Simulation summary

crystal; case; theory; mean length of the Ta–F bonds [Å]; average tantalum–oxo bond length [Å]; mean tantalum–oxygen distance for coordinated OH⁻ [Å]; H-bond count with outer waters (solute as donor); number of H-bonds accepted from outer-shell waters
[TaOF3(OH)2]²⁻ anion in water; octahedral, spin multiplicity 1; B3LYP-D4/C-PCM with 12 explicit outer waters; 2.039; 1.812; 1.991; 2; 8